Computed values

wurtzite GaN with 4.17% Be and 4.17% Hf on the cation sublattice (σ = 0, Ga$_{44}$Be$_2$Hf$_2$N$_{48}$ SQS (one configuration), homogeneous P reversal, wurtzite → h-BN-like → inverted wurtzite) was studied in HSE06 on r²SCAN+rVV10 geometries (remark: not checked against measurements), where its energy barrier to polarisation reversal, ΔE$_b$ equals 430.2 meV per formula unit.
Within HSE06 on r²SCAN+rVV10 geometries, Pca2₁ ZrO$_2$ with Sr on 6.25% and W on 6.25% of the cation sites (stress-free boundary conditions, one quasirandom Zr$_{28}$Sr$_2$W$_2$O$_{64}$ simulation cell, whole-cell polarization switching that swaps polar and spacer layers) (remark: not checked against measurements) is found to have an energy barrier to polarisation reversal, ΔE$_b$ of 15.7 meV per formula unit.
wurtzite AlN with 8.33% Mg and 8.33% Hf on the cation sublattice ((0001) film, +1% biaxial strain, one Al$_{40}$Mg$_4$Hf$_4$N$_{48}$ SQS, lowest-barrier unconstrained switching path found, 48 f.u.) was studied in r²SCAN+rVV10 (remark: not checked against measurements), where its energy barrier to polarisation reversal, ΔE$_b$ equals 76.5 meV per formula unit.
wurtzite AlN with 37.5% Mg and 12.5% Mo on the cation sublattice (σ = 0, Al$_{24}$Mg$_{18}$Mo$_6$N$_{48}$ SQS (one configuration), homogeneous P reversal, wurtzite → h-BN-like → inverted wurtzite) was studied in HSE06 on r²SCAN+rVV10 geometries (remark: not checked against measurements; an electronic state is unsure; a structure has almost no gap, so the k-mesh may be too coarse; a structure wasn't relaxed in its final electronic state; sensitive to the k-mesh or electronic state), where its energy barrier to polarisation reversal, ΔE$_b$ equals 45.3 meV per formula unit.
Within GGA-PBEsol, polar orthorhombic (Pca21) ZrO2 with Mg on 6.25% of the cation sites and compensating vacancies on 3.12% of the O sites ((111) film at 0% biaxial strain, one quasi-random Zr30Mg2O62 cell, lowest unconstrained path found for polarization reversal in 32 formula units) (remark: not checked against measurements) is found to have an energy barrier to polarisation reversal, ΔE$_b$ of 10.7 meV per formula unit.
Within GGA-PBEsol, Be-doped polar orthorhombic ZrO$_2$ (Pca2₁) with Be on 3.12% of cation sites and charge-compensating vacancies on 1.56% of O sites (biaxially strained (-2%) (001) film, single Zr$_{31}$BeO$_{63}$ SQS, coherent polarization reversal through the tetragonal structure) (remark: not checked against measurements) is found to have an energy barrier to polarisation reversal, ΔE$_b$ of 18.1 meV per formula unit, an energy difference between the reversed and initial states at fixed dopant positions of 3.4 meV per formula unit and a P$_s$ along c (ΔP/2) of 54.6 μC/cm².
Within GGA-PBEsol, Pca2₁ Hf$_{0.5}$Zr$_{0.5}$O$_2$ with Ge on 3.12% and Ce on 3.12% of the cation sites (fully relaxed, one Hf$_{15}$Zr$_{15}$GeCeO$_{64}$ SQS, uniform shift-across (SA) switching path through Pbcm, O passing through the cation planes) (remark: not checked against measurements) is found to have an energy barrier to polarisation reversal, ΔE$_b$ of 150.8 meV per formula unit, an energy difference between the reversed and initial states at fixed dopant positions of 1.8 meV per formula unit and a P$_s$ along c (ΔP/2) of 71.7 μC/cm².
Within r²SCAN, wurtzite GaN with 16.7% Mg and 16.7% Ge on the cation sublattice (σ = 0, Ga$_{32}$Mg$_8$Ge$_8$N$_{48}$ SQS (one configuration), homogeneous P reversal, wurtzite → h-BN-like → inverted wurtzite) (remark: not checked against measurements) is found to have an energy barrier to polarisation reversal, ΔE$_b$ of 416.6 meV per formula unit, an energy difference between the reversed and initial states at fixed dopant positions of 1.7 meV per formula unit and a P$_s$ along c (ΔP/2) of 131.5 μC/cm².
Within r²SCAN+rVV10, Al-doped polar orthorhombic Hf$_{0.75}$Zr$_{0.25}$O$_2$ (Pca2₁) with Al on 6.25% of cation sites and charge-compensating vacancies on 1.56% of O sites (fully relaxed, one Hf$_{23}$Zr$_7$Al$_2$O$_{63}$ SQS, uniform shift-across (SA) switching path through Pbcm, O passing through the cation planes) (remark: not checked against measurements) is found to have an energy barrier to polarisation reversal, ΔE$_b$ of 147.5 meV per formula unit, an energy difference between the reversed and initial states at fixed dopant positions of 10.3 meV per formula unit and a P$_s$ along c (ΔP/2) of 72.4 μC/cm².
Within HSE06 on r²SCAN+rVV10 geometries, Pca2₁ ZrO$_2$ with Si on 3.12% and Ce on 3.12% of the cation sites (stress-free boundary conditions, one quasirandom Zr$_{30}$SiCeO$_{64}$ simulation cell, whole-cell polarization switching that swaps polar and spacer layers) (remark: not checked against measurements) is found to have an energy barrier to polarisation reversal, ΔE$_b$ of 14.3 meV per formula unit.
Within HSE06 on r²SCAN+rVV10 geometries, polar orthorhombic (Pca21) Hf0.75Zr0.25O2 with Mg on 3.12% of the cation sites and compensating vacancies on 1.56% of the O sites (stress-free, one quasi-random Hf23Zr8MgO63 cell, uniform polarization reversal through the tetragonal structure) (remark: not checked against measurements) is found to have an energy barrier to polarisation reversal, ΔE$_b$ of 54.0 meV per formula unit.
wurtzite Al$_{0.75}$Sc$_{0.25}$N with 4.17% Mg and 4.17% Zr on the cation sublattice (fully relaxed, one Al$_{32}$Sc$_{12}$Zr$_2$Mg$_2$N$_{48}$ SQS, lowest unconstrained polarization switching pathway found for 48 f.u.) was studied in r²SCAN+rVV10 (remark: not checked against measurements), where its energy barrier to polarisation reversal, ΔE$_b$ equals 67.6 meV per formula unit.